Calculated properties

cubic PdRuYLa in F-43m, no. 216 was studied in SCAN, where its formation energy equals -0.54 eV per atom.

tetragonal V2ScYO8 in I-4, no. 82 (-1.5% equibiaxial strain in (001)) was studied in DFT-PBEsol, where its energy relative to the unstrained cell equals 4.822 meV/atom and its mean in-plane stress, positive in tension equals -4.795 GPa.

rhombohedral AuGePSe in R3m, no. 160 was studied in DFT-r2SCAN, where its formation energy equals -0.03 eV per atom.

Within r2SCAN+rVV10, tetragonal PtNiY2C in P4/mmm, no. 123 is found to have a formation energy of -0.77 eV per atom.